Computed values

Nb6Mo5Ge (Immm) | r2SCAN | shortest Nb–Mo distance: 2.75 Å | shortest Nb–Ge distance: 2.82 Å